surface step Ni(NO)(ads) → Ni(ads) + NO(ads) on NiAl(100) with Al termination
functional: RPBE//rev-vdW-DF2
remark: this method puts whole depositions too far uphill
reaction energy (each species adsorbed separately): -0.89 eV

initially bare Al(110), then modified (added Cl: 13.3 per nm²), recoil ejection of AlCl from the surface, kick along the outward normal to the group fragment of 1 Al and 1 Cl as a whole with ligands that it shared with its neighbours, which has 6 Al-Al and 1 Cl-Al bonds to the surface and whose Al lies 5.69 Å below the highest atom, 0.90 nm² cell at 0 K, one trajectory after a recoil of 6.039 eV, the departing fragment being the kicked atoms with any ligands that hung on them, less any that have broken away
functional: r2SCAN molecular dynamics
remark: may be off, as the trajectory didn't conserve energy well
kinetic energy of the departing fragment along the normal (at 202.88 fs): 0.53 eV
kinetic energy of the departing fragment along the normal (at 245.74 fs): 0.38 eV
kinetic energy of the departing fragment along the normal (at 311.96 fs): 0.22 eV
kinetic energy of the departing fragment along the normal (at 397.67 fs): 0.05 eV
kinetic energy of the departing fragment along the normal (at 471.69 fs): 0.27 eV
kinetic energy of the departing fragment along the normal (at 534.02 fs): 0.24 eV

CH$_{3}$O on C$_{6}$H$_{6}$-precovered Mo(321) (1.2 C$_{6}$H$_{6}$/nm²), slab area 1.67 × 10⁻¹⁴ cm² per cell
functional: rev-vdW-DF2
shortest bond from adsorbate O to surface Mo: 2.10 Å
C-H bond length within the adsorbate: 1.10 Å
C-O bond length within the adsorbate: 1.43 Å

AlH$_{2}$F(ads) → AlHF(ads) + H(ads) on Al-terminated Ni$_{2}$Al$_{3}$(10$\bar{1}$1)
functional: r2SCAN+rVV10//rev-vdW-DF2
remark: this method puts whole depositions too far uphill
reaction energy (each species adsorbed separately): 0.09 eV

amorphous In-Ga-O with In:Ga = 1:1, Ga atom (bonded to 4 O; 2.84 Å from the defect) at interstitial H (charge -1; as H on metal; nearest metals In at 1.7 Å, Ga at 2.7 Å, In at 2.8 Å, Ga at 2.8 Å and Ga at 3.4 Å)
functional: DFT-r2SCAN
remark: not checked against measurements; a learned potential made the glass; usually not the lowest form at this charge; without the cell's charged background, about 0.2 eV higher per unit of positive charge; with the core hole its sign may differ
initial-state Ga 1s binding-energy shift (relative to its element's mean in the defect-free film): 0.18 eV
initial-state Ga 1s binding-energy shift (relative to the same atom without the defect): 0.16 eV

ZrCl4 adsorbed on Pt(111), with a quarter layer of O in fcc hollows (2×2), coverage 0.94 per nm², intact
functional: vdW-DF2
remark: not checked against measurements; a bond of the surface opens
adsorption energy (negative if bound): -1.12 eV

the reaction Ti(CH3)Cl3* → TiCl3* + CH3* on Si-terminated C54-TiSi2(111) precovered with 17.6 H per nm², 1.36 nm² cell
functional: r2SCAN+rVV10//rev-vdW-DF2
remark: the same calculation in rev-vdW-DF2 missed its lab check on clean surfaces' barriers; the layer has a lower arrangement that the search missed; the barrier may be far too high, as the path may not begin at the reactant's lowest pose; the surface itself rearranges; the layer rearranges into a higher form than its reference, and a lower one may exist; the search may have missed a lower arrangement of the layer; may include a further rebuilding of the surface; only an estimate, as no saddle converged
energy of the transition state relative to the gas-phase reactant: 0.00 eV
energy of the transition state less that on the clean surface, both relative to the gas: 0.93 eV

ZrSiO4 (I41/amd), vacancy of O next to a vacancy of O, charge -1, spin 1/2, about C2 symmetry, nucleus: Zr with 6 O at 2.23 to 2.32 Å, with the most spin
functional: PBEsol on HSE06 geometries
remark: not checked against measurements; this charge is never the stable one
quadrupole coupling eQVzz/h of ⁹¹Zr: -18.7 MHz

Nb(110) surface carrying 4.3 adsorbed bromine atoms per nm², with no termination before adsorption, reaction 1/2 Br2(g) → Br(surface), periodic surface cell, 0.92 nm² in area
functional: r2SCAN+rVV10
remark: this method missed its lab check
mean reaction energy (from zero up to this coverage): -3.50 eV
mean reaction energy (from 3.3 per nm² up to this coverage): -3.28 eV

amorphous Ga-Zn oxide (Ga:Zn = 2:1), O atom (neighbours Ga at 1.87 Å (which has 4 O), Ga at 1.93 Å (5 O), Zn at 1.94 Å (4 O); 2.36 Å from the defect) at interstitial H (charge -1; as H on metal; nearest metals Ga at 1.5 Å, Zn at 2.2 Å, Ga at 2.7 Å, Ga at 3.2 Å and Zn at 3.7 Å)
functional: LAK ΔSCF on r2SCAN geometries
remark: not checked against measurements; a learned potential made the glass; usually not the lowest form at this charge; without the cell's charged background, about 0.2 eV higher per unit of positive charge
core-level O 1s binding-energy shift (relative to its element's mean in the defect-free film): -0.51 eV

a-In–Ga–Zn–O with cation ratio In:Ga:Zn = 4:1:1, O atom (bonded to 3 In and 1 Ga at 1.87 to 2.41 Å), sample 6, generated by quenching, no defect introduced
functional: LAK on r2SCAN geometries
remark: such values missed their lab check; a learned potential made the glass
quadrupole coupling C_Q of ¹⁷O: 3.13 MHz

Ir(111) surface with a 1/4 ML (2×2) oxygen overlayer in fcc hollow sites, C atom (in C4H12NSi; bonded to 3 H and Si; one of 2 alike) of reacted SiMe3(NMe2) (split into C4H12NSi (on Ir and O) and CH3 (on O)), coverage = 0.98/nm2
functional: PBEsol ΔSCF on r2SCAN+rVV10 geometries
remark: not checked against measurements; other products may be lower; the hole is probably overscreened in this small cell
core-level C 1s binding-energy shift (relative to C bonded to 3 H and Si in gaseous SiMe3(NMe2), after adding the adsorbate-free surface's work function): 0.18 eV

the reaction 50/3 CuAl2(s) + [Cu(Me-amd)]2(g) → 8/3 Al4C3(s) + 56/3 CuAl(s) + 4 AlN(s) + 9 H2(g), Me-amd: N,N'-dimethylacetamidinate
functional: RPBE//rev-vdW-DF2
remark: this method missed its lab check, putting depositions too far uphill
reaction free energy with each gas at 1 bar (200 °C): -14.93 eV
reaction free energy with each gas at 1 bar (300 °C): -15.54 eV
reaction free energy with each gas at 1 bar (400 °C): -16.17 eV

Sc_Ni substitutional defect 4.4 Å beneath the Ni-terminated (100) surface of δ-Ni$_{2}$Si, indexed with b < a < c
functional: RPBE on rescaled rev-vdW-DF2 geometries
remark: the same calculation in rev-vdW-DF2 missed its lab check on pure metals; the clean slab may be magnetic
substitution energy (Sc taken from solid Sc, Ni returned to ferromagnetic solid Ni): 0.23 eV

interstitial Ni in amorphous HfAl$_{2}$O$_{5}$, charge state 0, averaged over cells
functional: DD-PBE0 on r2SCAN geometries
remark: not checked against measurements; a learned potential made the glass; an electronic state is unsure
barrier to migrate 10 Å from its lowest site: 1.91 eV

α-cristobalite SiO$_{2}$(101) surface with 4.9 single silanol groups/nm², reaction O-SiCl3* + H2O2 → O-SiCl2(OOH)* + HCl (co-reactant's ligand exchange; following O-H* + SiCl4 → O-SiCl3* + HCl; the grafted Si is bonded to one O of the surface), simulation box cross-sectional area: 1.63 nm2
functional: transition-state theory on r2SCAN+rVV10
remark: this method missed its lab check on barriers
log10 of the rate constant of crossing the barrier in s⁻¹ (from the adsorbed state, 300 °C): 4.0
log10 of the rate constant of crossing the barrier in s⁻¹ (from the adsorbed state, 400 °C): 5.0

dissociation of adsorbed Co(CO)$_{3}$(NO) into adsorbed Co(CO)$_{2}$(NO) and CO on the Al/Co-terminated CoAl(110) surface bearing 4.4 CH$_{3}$ per nm², slab area 0.91 × 10⁻¹⁴ cm² per cell
functional: r2SCAN+rVV10//rev-vdW-DF2
remark: the same calculation in rev-vdW-DF2 missed its lab check on clean surfaces' barriers; the saddle has no imaginary mode on a rigid slab; the layer rearranges into a higher form than its reference, and a lower one may exist; the slab's lower magnetic state isn't used; further bonds break past the saddle
energy of the transition state relative to the gas-phase reactant: -2.79 eV
energy of the transition state less that on the clean surface, both relative to the gas: 0.33 eV

amorphous In-Zn-O with In:Zn = 1:1, O atom (bonded to 2 In and 1 Zn; to 2 In and 2 Zn without the defect; 2.83 Å from the defect) at an O vacancy holding one H (charge +1; as H on metal; the missing O was bonded to 3 In and 1 Zn; nearest metals Zn at 1.8 Å, In at 2.2 Å, In at 2.3 Å, In at 2.8 Å and In at 2.9 Å)
functional: LAK on r2SCAN geometries
remark: such values missed their lab check; a learned potential made the glass
quadrupole coupling C_Q of ¹⁷O: -4.57 MHz

3C-SiC (F-43m), Fe on Si's site, net spin 2 μB at charge +2 and 1 μB at charge +1
functional: HISS
remark: the spin is unsure
mass-weighted displacement ΔQ between the charge states (+2/+1): 0.45 amu^½ Å
largest displacement of an atom between the charge states (+2/+1): 0.03 Å

gas-phase dissociative electron attachment e⁻ + Pt(CO)3(CNMe) → Pt(CO)3⁻ + CNMe, CNMe: methyl isocyanide
functional: PBE0-D3(BJ)//ωB97X-D3(BJ)
remark: not checked against measurements
thermochemical threshold energy at 0 K: -0.48 eV

O_i near the a-HfO$_{2}$/a-InGaZn$_{4}$O$_{7}$ interface, 0.1 Å inside a-HfO$_{2}$ from interface 2, coordinated by 1 O (q = +2) or by 2 Hf and 1 In (q = -2)
functional: TASK
remark: one site in one model; a metastable level in HSE06; the defect moves or rebonds away from this site; its depth differs with its charge; the same calculation in HSE06 missed its lab check
transition level above valence band of amorphous InGaZn4O7 (0/-1): 1.27 eV

amorphous In-Ga-O with In:Ga = 2:1, O atom (bonded to 2 In and 1 Ga at 1.89 to 2.04 Å), sample 6, generated by quenching, no defect introduced
functional: r2SCAN with semicore states
remark: such values missed their lab check; a learned potential made the glass
quadrupole coupling C_Q of ¹⁷O: 5.66 MHz

SiO$_{2}$ on polar-face Al$_{0.25}$Ga$_{0.75}$N, Ga atom (bonded to 3 N at 2.01 to 2.03 Å; 0.0 Å from the defect's centre; 0.5 Å into the Al0.25Ga0.75N from the interface at the metal face (0001) of Al0.25Ga0.75N) at a Ga dangling bond (backed by three N) (charge 0; spin moment 1 μB; 0.5 Å into the Al0.25Ga0.75N from the interface at the metal face (0001) of Al0.25Ga0.75N) in a stack
functional: PBEsol ΔSCF on HSE06 geometries
remark: atoms' shifts narrowly missed their lab check; one small model of the interface; the mean of any spin-split line
core-level Ga 2p binding-energy shift (relative to the same atom without the defect): 0.09 eV

a-In–Ga–Zn–O with cation ratio In:Ga:Zn = 5:1:6, O atom (neighbours Zn at 2.01 Å (which has 4 O), In at 2.09 Å (4 O), In at 2.24 Å (5 O), In at 2.28 Å (6 O); 2.61 Å from the defect) at an O vacancy (charge 0; the missing O was bonded to 3 In and 1 Zn; nearest metals Zn at 1.6 Å, In at 2.1 Å, In at 2.3 Å, In at 2.8 Å and In at 2.9 Å)
functional: DFT-r2SCAN
remark: such values missed their lab check; a learned potential made the glass
quadrupole coupling C_Q of ¹⁷O: 3.02 MHz
field-gradient asymmetry η: 0.89

HfSiO$_{4}$ glass, reaction Si-O + NH3 → Si-NH2 + H-O of one molecule with one Si-O bond, for one representative 1.62 Å Si–O bond, attacked Si coordinated by 4 O, leaving O by 2 Si, Si–O–Si angle 133°
functional: transition-state theory on r2SCAN+rVV10
remark: not checked against measurements; a learned potential made the glass; other bonds change too; includes the molecule's move from another atom, where it may react more easily; a higher saddle may lie on the way; the search may have missed a lower form; no tunnelling or back reaction
log10 of the prefactor in s⁻¹ (including the zero-point term, 25 °C): 14.7
log10 of the prefactor in s⁻¹ (including the zero-point term, 400 °C): 13.5
log10 of the prefactor in s⁻¹ (including the zero-point term, 900 °C): 13.1

β-Si3N4 (P63/m), B on Si's site next to Ti on Si's site, charge 0, spin 1/2, about Cs symmetry, nucleus: Si with 4 N at 1.73 to 1.76 Å, 3.21 Å from the atom with the most spin, mean of 2 alike
functional: r2SCAN on HSE06 geometries
remark: the isotropic part lacks core polarization
isotropic ²⁹Si hyperfine coupling a: 5.63 MHz
axial ²⁹Si hyperfine coupling b (A∥ = a + 2b): -0.55 MHz

Ge(111) with 100% of its topmost atoms present as Ge–H (one H each), band of the bend of GeH bonded to three Ge (10 modes per cell) at the reacting site before the step Ge-H* + Hf(NMe2)4 → Ge-Hf(NMe2)3* + HNMe2, computational cell 1.2 nm² in area
functional: r2SCAN+rVV10
harmonic wavenumber (intensity-weighted mean): 568 cm-1
harmonic wavenumber with D in place of H: 406 cm-1

theta-alumina, nitrogen–vacancy defect pair ($\mathrm{N_{O}}$–$\mathrm{V_{O}}$), charge 0, spin 1/2, on the O site with 3 Al at a mean 1.83 Å and the O site with 4 Al at a mean 1.93 Å, about Cs symmetry, nucleus: Al with 3 O at 1.75 to 1.78 Å, with the most spin
functional: DFT-HSE06
remark: this charge is never the stable one; the isotropic part lacks core polarization
principal ²⁷Al hyperfine value (smallest in size): 560 MHz
principal ²⁷Al hyperfine value (middle in size): 560 MHz
principal ²⁷Al hyperfine value (largest in size): 659 MHz

TaN (WC-type), defect-free bulk, uniaxial tensile strain perpendicular to (0001) at 0 K, no Poisson contraction or shear, minimal cell precluding slip, positive in tension
functional: DFT-PBEsol
normal stress (at 33.75% strain): 112.7 GPa
normal stress (at 34.5% strain): 112.4 GPa
normal stress (at 36% strain): 111.5 GPa
normal stress (at 39% strain): 108.2 GPa
normal stress (at 42% strain): 103.6 GPa

[Pd(CH$_{2}$N$_{5}$)(OH)(H$_{2}$O)$_{2}$] dissolved in water, square planar, singlet, ligand bound by 1 ring N; ligand, in any protonation state: 5-aminotetrazolate
functional: ωB97M-V/SMD//B3LYP-D4 with 12 explicit outer waters
total intrinsic atomic orbital charge on the outer waters: -0.12 e

loss of one F atom from adsorbed SiF$_{3}$N(CH$_{3}$)$_{2}$ to the Co/Si-terminated CoSi$_{2}$(110) surface, leaving SiF$_{2}$N(CH$_{3}$)$_{2}$* and F*
functional: harmonic transition-state theory on RPBE//rev-vdW-DF2
remark: the saddle is mainly another motion than the bond's breaking
log10 of the backward rate constant in s⁻¹ (300 °C, per site at unit coverages): 2.7
log10 of the reaction probability per collision from the gas (300 °C): -16.7

amorphous In-Ga-O with In:Ga = 1:5, O atom (bonded to 2 In and 2 Ga; 3.27 Å from the defect) at interstitial H (charge +1; as a hydroxyl; nearest metals Ga at 2.3 Å, Ga at 2.5 Å, In at 2.5 Å, Ga at 2.6 Å and Ga at 3.0 Å)
functional: DFT-r2SCAN
remark: not checked against measurements; a learned potential made the glass; without the cell's charged background, about 0.2 eV higher per unit of positive charge; with the core hole its sign may differ
initial-state O 1s binding-energy shift (relative to its element's mean in the defect-free film): -0.11 eV
initial-state O 1s binding-energy shift (relative to the same atom without the defect): 0.02 eV